We ran HSE06@PBE on ordered Cd0.5Mg0.5S (P3m1) and found that its theoretical widest gap in the density of states around E_F is 2.915 eV and its theoretical ε(lowest unoccupied) − ε(highest occupied) is 2.915 eV.
When TaWN2 (Imm2) is calculated with r2SCAN meta-GGA, the electronic density of states near the Fermi level (within about 0.2 eV) is 0.355 states/eV per atom.